{"compound": "wolframite-type scandium tantalate", "method": "r²SCAN", "volume [Å³ per atom]": 11.6}
{"compound": "Al6PAs5", "space_group": "P3m1", "method": "r²SCAN", "volume [Å³ per atom]": 22.5}
{"compound": "Sn5Si2C", "space_group": "Cmm2", "method": "HSE06", "softest optical mode frequency at q = 0 (negative if unstable) [cm⁻¹]": -73.50}
{"compound": "Cs2SrMg2S4", "space_group": "C2/m", "system": "-1.6% biaxial strain in the (001) plane", "method": "MACE-MPA-0+D3(BJ) (machine-learned potential)", "volume [Å³ per atom]": 28.5}
{"compound": "Y4NO3", "space_group": "Pm-3m", "method": "SevenNet-0 (machine-learned potential)", "volume [Å³ per atom]": 14.2}
{"compound": "Pt4NiAl3", "space_group": "I4/mmm", "method": "HSE06", "remark": "doubtful: the cell and its end members may not have kept one structure", "ΔH_mix relative to NiPt (P4/mmm) and AlPt (P4/mmm) [meV/atom]": -67.90}
{"compound": "Al4GaPSb4", "space_group": "R3m", "system": "(0001) biaxial strain, ε = +3%", "method": "r²SCAN", "unit-cell parameter a [Å]": 4.392, "c lattice constant [Å]": 51.55, "crystallographic density Dx [g/cm^3]": 4.024, "average nearest-neighbour interatomic distance [Å]": 2.604, "shortest P–neighbor distance in the first coordination shell [Å]": 2.377, "distance from P to its farthest first-shell neighbor [Å]": 2.610}
{"compound": "Mg3Cd3S4Se2", "space_group": "P3m1", "method": "MACE-MPA-0 (machine-learned potential)", "single-crystal elastic constant C44 [GPa]": 13.87, "polycrystalline Poisson's ratio ν (Hill average)": 0.354, "longitudinal sound speed in the polycrystalline material [km/s]": 4.304, "polycrystalline transverse sound velocity [km/s]": 2.045, "Debye temperature ΘD from the average sound velocity [K]": 231.0}
{"compound": "Ti4Mo3Rh", "space_group": "Pmmm", "method": "MACE-MPA-0 (machine-learned potential)", "remark": "without LO-TO splitting", "highest Γ-point phonon frequency [cm⁻¹]": 229}
{"compound": "WY6O12", "space_group": "R-3", "system": "ε_[0001] = +2.4%, uniaxial", "method": "GGA-PBEsol", "strain-induced change in total energy [meV/atom]": 4.781, "uniaxial normal stress (compression negative) [GPa]": 4.670}
{"compound": "cubic ruthenium ditelluride", "system": "3 GPa", "method": "GGA-PBEsol", "remark": "doubtful: two programs disagree under PBEsol", "near-Fermi-level density of states (DOS, window half-width ≈ 0.4 eV) [states/eV per atom]": 0.630}
{"compound": "Al4CdP4Te", "space_group": "R3m", "system": "ε_[11-20] = +2%, uniaxial", "method": "LDA", "strain-induced change in total energy [meV/atom]": 2.856, "uniaxial normal stress (compression negative) [GPa]": 2.018}
{"compound": "Ga3Au4", "space_group": "I4/mmm", "system": "with the lattice vectors of Au4Al3", "method": "GGA-PBEsol", "softest optical mode frequency at q = 0 (negative if unstable) [cm⁻¹]": 32.07}
{"compound": "ordered Ba0.875Ca0.125O", "space_group": "P-6m2", "method": "PBEsol+D3(BJ)", "hole effective mass (harmonic mean over directions) [m_0]": 0.736}
{"compound": "HPbSeCl", "space_group": "C2/m", "system": "+1.5% biaxial strain in the (001) plane", "method": "rVV10", "softest optical mode frequency at q = 0 (negative if unstable) [cm⁻¹]": 29.43}
{"compound": "CdLiRbF6", "space_group": "P312", "method": "r2SCAN+SOC", "volume [Å³ per atom]": 16.9}
{"compound": "CuRuIrTi", "space_group": "Pmmm", "method": "r2SCAN+D3(BJ)", "formation energy [eV per atom]": -0.40}
{"compound": "AuAgSc", "space_group": "I4mm", "method": "WC", "near-Fermi-level density of states (DOS, window half-width ≈ 0.2 eV) [states/eV per atom]": 0.378, "mean magnitude of the group velocity on the Fermi surface [10⁵ m/s]": 5.362}
{"compound": "PbSn2Ta9", "space_group": "C2/m", "system": "(100) biaxial strain, ε = -3.6%", "method": "HSE06", "near-Fermi-level density of states (DOS, window half-width ≈ 0.4 eV) [states/eV per atom]": 0.688, "strain-induced change in total energy [meV/atom]": 34.88, "mean biaxial stress (tension positive) [GPa]": -5.294}
{"compound": "ilmenite magnesium metastannate", "method": "GGA-PBEsol", "formation energy [eV per atom]": -2.20}
{"compound": "Ca3SeSi3", "space_group": "Cmmm", "method": "vdW-DF-C09", "formation energy [eV per atom]": -0.48}
{"compound": "SnScSbTe4", "space_group": "R3m", "method": "optB86b-vdW", "calculated min. direct gap [eV]": 0.507}
{"compound": "BiLuO4", "space_group": "P2/c", "method": "HSE06", "remark": "doubtful", "calculated band gap [eV]": 2.34}
{"compound": "GaLaSe2", "space_group": "Pmn2_1", "method": "GGA-PBEsol", "bulk modulus K [GPa]": 63}
{"compound": "ZnInAlSe4", "space_group": "I-4", "method": "LDA", "average electron effective mass [m_0]": 0.14}
{"compound": "InLaSe3", "space_group": "P2_1/m", "method": "rev-vdW-DF2", "volume [Å³ per atom]": 30.0}
{"compound": "Zn2VNb3C2", "space_group": "P3m1", "method": "GGA-PBEsol", "softest optical mode frequency at q = 0 (negative if unstable) [cm⁻¹]": 72.31}
{"compound": "ordered Sn0.1Ge0.3Si0.6", "space_group": "Imm2", "system": "under biaxial strain of +3% in the (100) plane, other dimensions fixed", "method": "r²SCAN", "softest optical mode frequency at q = 0 (negative if unstable) [cm⁻¹]": 61.98}
{"compound": "Zn3Cd3S2Se4", "space_group": "P3m1", "system": "ε_[1-100] = +0.8%, uniaxial", "method": "HSE06", "softest optical mode frequency at q = 0 (negative if unstable) [cm⁻¹]": 25.94}
{"compound": "ordered MgS0.25Se0.75", "space_group": "Amm2", "method": "r²SCAN", "maximum zone-centre vibrational frequency of the computational cell [cm⁻¹]": 327.2}
{"compound": "Ru5Nb", "space_group": "P-62m", "method": "AM05", "calculated band gap [eV]": 0.00}
{"compound": "Al2NP", "space_group": "Pmn21", "system": "at 3 GPa", "method": "HSE06", "calculated min. direct gap [eV]": 1.149}